Calculated properties

compound  space group  system  theory  density of states N(E) averaged over approximately EF ± 0.2 eV [states/eV per atom]
ZrCoSi  P4/nmm  (100) surface, 5.6 Å film  HSE06  0.429
ZrPd₆Au₂(100) surface  C2/m, no. 12  12.6 Å thick  r2SCAN  0.499